Task: estimate the r2SCAN+rVV10 result for the reaction N-H* + GaMe3 → N-GaMe2* + CH4 (first ligand exchange) on 2×1-reconstructed silicon (100) surface with each dimer capped by one NH2 and one H, every NH2 at the same end along the row (periodic cell with a 1.18 nm² cross section) (remark: this method missed its lab check on barriers).
Answer: activation barrier (from the adsorbed state) 1.28 eV, transition-state energy (relative to the separated reactants) 0.25 eV, reverse barrier (from the adsorbed products) 1.89 eV and overall barrier (largest rise from any state to a later one, desorption included) 1.28 eV

Task: estimate the r2SCAN+rVV10 result for the etch step (*O)2Si(OH)2 + FNO(g) → (*O)2SiF(OH) + OH(NO)(g) (FNO replacing OH) on α-quartz SiO2(0001) with 9.7 OH per nm², all in geminal Si(OH)2 pairs (lateral cell area of 1.44 nm²) (remark: this method missed its lab check on barriers; a lower path may exist).
Answer: activation barrier (from the adsorbed state) 0.55 eV, transition-state energy (relative to the separated reactants) 0.22 eV, reverse barrier (from the adsorbed products) 0.84 eV and overall barrier (largest rise from any state to a later one, desorption included) 0.55 eV